## reaction Ni(CH2CHCH2)(Cp)* + H* → Ni(CH2CHCH2)* + CpH* on Al/Ni-terminated NiAl(110)
r2SCAN+rVV10//rev-vdW-DF2 results
remark: this method puts whole depositions too far uphill
reaction energy E_rxn, non-interacting separate adsorbates: -0.61 eV

## hydrogenated amorphous silicon carbonitride (SiCN:H) with 39% H (modelled as Si36N22C28H54), reaction Si-H + HF → Si-F + H2 of one molecule with one Si-H bond, at one 1.5 Å bond picked for a low product, with the attacked Si bonded to 1 H, 2 N and 1 C, and the leaving H to 1 Si
r2SCAN+rVV10 results
remark: this method missed its lab check on reaction energies; the glass is a bond-switching model
E_products − E_reactants (free molecule and empty glass as reactants, byproduct removed to the gas phase): -1.64 eV

## bare Mo(110), reaction MoO2(acac)2 → C10H13MoO6* + H* (by C-H scission; MoO2(acac)2 = bis(acetylacetonato)dioxomolybdenum) at a full inhibitor layer of (dimethylamino)trimethylsilane (bound by SiMe3(NMe2) → SiC5H14N* + ½ H2; 2.0 per nm²), 1.54 nm² cell
r2SCAN+rVV10 results
remark: not checked against measurements; the inhibitors move aside, over an unknown barrier
reaction energy from the separated reactants to the adsorbed products: -5.42 eV

## native copper oxide modeled as Cu₂O(100) with 5.6 bridging OH nm⁻², reaction HfCp2Me2 → Hf(C5H5)2Me* + Me* (with one of the surface's OH pulled off it and onto the Hf in the product's settled form, so that the unit has no bond to the surface; HfCp2Me2 = bis(cyclopentadienyl)dimethylhafnium), surface cell area 1.43 nm²
r2SCAN+rVV10 results
remark: not checked against measurements; a product has no bond to the surface, and might desorb
ΔE, separated reactants → adsorbed products, annealed surface: -1.89 eV

## SiClN(CH₃)₂* → N(CH₃)₂* + SiCl* on hex. MoSi₂(101̄1) (Si-term.)
r2SCAN+rVV10//rev-vdW-DF2 results
remark: not checked against measurements
reaction energy E_rxn, non-interacting separate adsorbates: -0.07 eV

## amorphous SiO2 with 4.1 OH per nm², reaction O-H* + Ru(PhEt)(Et-chd) → O-Ru(PhEt)(Et-chd·H)* (Ru(PhEt)(Et-chd) = (1-ethyl-1,4-cyclohexadiene)(ethylbenzene)ruthenium) at a full inhibitor layer of (dimethylamino)trimethylsilane (bound by SiMe3(NMe2) + H* → SiC3H9* + C2H7N; 2.8 per nm²), less one molecule per cell,, 1.45 nm² cell
optB88-vdW//r2SCAN+rVV10 results
remark: not checked against measurements; one patch of a glass that a learned potential made; the slab has a lower form
reaction energy from the separated reactants to the adsorbed products: -0.47 eV

## reaction Rh(Me-amd)(CO)2* → Rh(CO)2* + Me-amd* on Al/Rh-terminated RhAl(110), Me-amd: N,N'-dimethylacetamidinate
RPBE//rev-vdW-DF2 results
remark: this method puts whole depositions too far uphill
reaction energy E_rxn, non-interacting separate adsorbates: -0.83 eV

## surface reaction SiH₄(ads) + Cl(ads) → SiH₃(ads) + HCl(ads) on the Si-terminated (011) surface of MnP-type RhSi (lattice parameters b < a < c)
r2SCAN+rVV10//rev-vdW-DF2 results
remark: not checked against measurements
reaction energy E_rxn, non-interacting separate adsorbates: 0.33 eV

## a-Al₂O₃ (7.2 OH/nm²), reaction [C6H6N]* + GaMe3 → Me* + [C6H6N]GaMe2 (GaMe3 = trimethylgallium) at a full inhibitor layer of aniline (bound by aniline + OH* → C6H6N* + H2O; 4.5 per nm²), less one molecule per cell,, surface cell area 1.11 nm²
rev-vdW-DF2//r2SCAN+rVV10 results
remark: not checked against measurements; one patch of a glass that a learned potential made; the slab has a lower form
reaction energy from the separated reactants to the adsorbed products: 0.42 eV
overall reaction energy, separated reactants to separated products: 0.58 eV

## CH₃CO* → CH₃C* + O* on Ru(101̄1)
optB88-vdW//rev-vdW-DF2 results
remark: not checked against measurements
reaction energy E_rxn, non-interacting separate adsorbates: -1.10 eV

## bare Cu(111) surface, reaction CoCp2 → C10H9Co* + H* (by C-H scission; CoCp2 = bis(cyclopentadienyl)cobalt), surface cell area 0.88 nm²
optB88-vdW//r2SCAN+rVV10 results
remark: not checked against measurements
ΔE, separated reactants → adsorbed products, annealed surface: -0.84 eV

## CH₃CH₂CH(ads) → CH₃CH₂C(ads) + H(ads) on Al-terminated θ-phase CuAl₂(001)
rev-vdW-DF2 results
remark: not checked against measurements
reaction energy E_rxn, non-interacting separate adsorbates: 0.39 eV

## a-WO₃ surface (4.1 OH nm⁻²) representing the native oxide of tungsten, reaction O-H* + HfCl4 → O-HfCl3* + HCl, surface cell area 1.46 nm²
HSE06-D3(BJ)//r2SCAN+rVV10 results
remark: not checked against measurements; one patch of a glass that a learned potential made
reaction energy from the separated reactants to the adsorbed products: -1.09 eV
overall reaction energy, separated reactants to separated products: -0.87 eV
byproduct desorption energy, E_des: 0.22 eV

## reaction Ti(N(CH3)2)2Cp(NH)* + H* → Ti(N(CH3)2)Cp(NH)* + HN(CH3)2* on N/Ti-terminated TiN(100)
optB88-vdW//rev-vdW-DF2 results
remark: this method puts whole depositions too far uphill
reaction energy E_rxn, non-interacting separate adsorbates: -1.17 eV

## the reaction Si2H6* → 2 SiH3* on Si-terminated TiSi(210) (axes b < c < a)
optB88-vdW//rev-vdW-DF2 results
remark: not checked against measurements; an adsorbate has partly split
reaction energy E_rxn, non-interacting separate adsorbates: -0.04 eV

## MoO₂Cl₂ + SiH₃ → MoO₂Cl + SiH₃Cl reaction with all species adsorbed on Si-terminated Mo₅Si₃(110)
rev-vdW-DF2 results
remark: this method puts whole depositions too far uphill
reaction energy E_rxn, non-interacting separate adsorbates: 0.08 eV

## reaction Si2H6* → 2 SiH3* on Ni/Si-terminated NiSi(111) precovered with 2.6 Si per nm², supercell area of 1.16 nm²
r2SCAN+rVV10//rev-vdW-DF2 results
remark: not checked against measurements
reaction energy E_rxn, non-interacting separate adsorbates: -1.15 eV

## CH₃NC(CH₂)NCH₂(a) → CH₃NC(CH₂)N(a) + CH₂(a) at the Si-terminated NiSi₂(111) surface
rev-vdW-DF2 results
remark: not checked against measurements
reaction energy E_rxn, non-interacting separate adsorbates: 0.12 eV

## BPSG oxide with atomic ratios B/Si = 3/14 and P/Si = 2/14 (simulation cell Si₂₈B₆P₄O₇₅), reaction P-O + NH3 → P-NH2 + H-O of one molecule with one P-O bond, at one 1.56 Å bond selected for a low transition-state energy, attacked P coordinated by 4 O, leaving O by 1 B and 1 P, P–O–B angle 110°
PBE0-D3(BJ) on r2SCAN+rVV10 geometries results
remark: the same calculation in r2SCAN+rVV10 missed its lab check on reaction energies; the glass is a bond-switching model; other bonds change too; includes a lasting rearrangement of the glass
reaction energy relative to the gas-phase molecule and the pristine glass (negative = exothermic): -0.19 eV

## a-HfO₂ (6.7 OH/nm²), reaction Ru(tmm)(CO)3 → Ru(tmm)(CO)2* + CO (Ru(tmm)(CO)3 = tricarbonyl(trimethylenemethane)ruthenium) at a full inhibitor layer of 3-hexyne (bound by hexyne + H* → C6H11*; 2.5 per nm²), surface cell area 1.19 nm²
ωB97M-V//r2SCAN+rVV10 results
remark: not checked against measurements; one patch of a glass that a learned potential made; the separated products may be too high
overall reaction energy, separated reactants to separated products: 1.77 eV

## a-Ta₂O₅ (4.7 OH/nm²), reaction MoO2Br2 → MoO2Br* + Br*, surface cell area 1.27 nm²
HSE06-D3(BJ)//r2SCAN+rVV10 results
remark: not checked against measurements; one patch of a glass that a learned potential made; other bonds change too; the slab has a lower form
ΔE, separated reactants → adsorbed products, annealed surface: -2.23 eV

## AlH(CH₃)₂Cl(a) → AlH(CH₃)Cl(a) + CH₃(a) at the Al-terminated Al₃Ti(110) surface
optB88-vdW//rev-vdW-DF2 results
remark: this method puts whole depositions too far uphill
reaction energy E_rxn, non-interacting separate adsorbates: -0.10 eV

## Pt(111) with 8.4×10¹⁴ F/cm² on its terrace, etch step *PtF4 + *F → PtF5(g) (the Pt is an adatom, and takes F from the terrace), 1.07 nm² supercell
r2SCAN+rVV10 results
remark: not checked against measurements; its electronic state is in doubt; the open-shell product is less sure
reaction energy to the separated products: 3.46 eV
reaction energy of the product desorption step: 3.15 eV

## otherwise uncovered (110) surface of GaAs, reaction H* + H* → H2(g) (recombinative desorption) at two bonded surface atoms (Ga-H and As-H), 1.35 nm² supercell
r2SCAN+rVV10 results
remark: not checked against measurements
reaction energy to the separated products: 0.17 eV
reaction energy to the adsorbed products, before desorption: 0.09 eV
E_des (product): 0.08 eV

## β-Si3N4(0001) with 6.0 Cl and 6.0 NH per nm², reaction Cl* + aniline → NHPh* + HCl, 1.50 nm² cell
HSE06-D3(BJ)//r2SCAN+rVV10 results
remark: not checked against measurements
reaction energy from the separated reactants to the adsorbed products: -0.02 eV
overall reaction energy, separated reactants to separated products: 0.30 eV
reaction energy from the separated reactants to the separated products, with the surface annealed: 0.21 eV
byproduct desorption energy, E_des: 0.32 eV

## the reaction CH2CHCHC* → CHCHCHC* + H* on Al/Ir-terminated IrAl(110)
r2SCAN+rVV10//rev-vdW-DF2 results
remark: not checked against measurements
reaction energy E_rxn, non-interacting separate adsorbates: 0.01 eV

## reaction Rh(MeCp)(chd)* → Rh(MeCp)* + chd* on Rh(111), chd: 1,3-cyclohexadiene
rev-vdW-DF2 results
remark: this method puts whole depositions too far uphill
reaction energy E_rxn, non-interacting separate adsorbates: -2.16 eV

## the reaction CHOH* → CH* + OH* on Si-terminated tetragonal WSi2(112)
RPBE//rev-vdW-DF2 results
remark: not checked against measurements; the surface itself rearranges
reaction energy E_rxn, non-interacting separate adsorbates: -1.92 eV

## the reaction SiClF2* → SiClF* + F* on Ru/Si-terminated CsCl-type RuSi(110)
r2SCAN+rVV10//rev-vdW-DF2 results
remark: not checked against measurements
reaction energy E_rxn, non-interacting separate adsorbates: 0.95 eV

## F/Si(110) at a coverage of one F on every top-layer Si atom, etch step (*Si)SiF3 + *Si-F → *Si-*Si + SiF4(g) (SiF4 leaving, with a neighbour's F; once the site has reacted with 2 F2), cell area 1.25 nm²
RPBE//r2SCAN+rVV10 results
remark: r2SCAN+rVV10 missed its lab check on desorption; may include the relief of strain in an etched pit
reaction energy to separated products: -2.61 eV
energy required to desorb the volatile reaction product: -0.45 eV

## the reaction Ta(CH3)3(NH2)Cl2* + H* → Ta(CH3)2(NH2)Cl2* + CH4* on N-terminated ε-TaN(10-11)
r2SCAN+rVV10//rev-vdW-DF2 results
remark: this method puts whole depositions too far uphill; a bond is so stretched that an adsorbate may be little more than its pieces; a pose with a barely broken bond is lower
reaction energy E_rxn, non-interacting separate adsorbates: -1.72 eV

## dissociation of SiIN(C(CH₃)(NCH(CH₃)₂))(CH(CH₃)₂)* into SiN(C(CH₃)(NCH(CH₃)₂))(CH(CH₃)₂)* and I* on Ni-terminated δ-Ni₂Si(100) (b < a < c setting)
rev-vdW-DF2 results
remark: not checked against measurements; the surface itself rearranges
reaction energy E_rxn, non-interacting separate adsorbates: -0.72 eV